Simulation summary

[rev-vdW-DF2] Nb3Te2 (I4/mmm, tetragonal), -1.5% uniaxial strain parallel to [110]: electronic density of states near the Fermi level (within about 0.2 eV) = 0.483 states/eV per atom, E(ε) − E(0) = 3.264 meV per atom, uniaxial normal stress (compression negative) = -3.022 GPa
[r²SCAN] Hf2RePt (P4/mmm, tetragonal): electronic density of states near the Fermi level (within about 0.2 eV) = 0.453 states/eV per atom, Fermi velocity averaged over the Fermi surface = 5.081 10⁵ m/s, Poisson's ratio (Hill) = 0.319, longitudinal wave velocity of the polycrystalline aggregate = 4.303 km s⁻¹, polycrystalline transverse sound velocity = 2.219 km s⁻¹, θD from the mean sound velocity = 283.8 K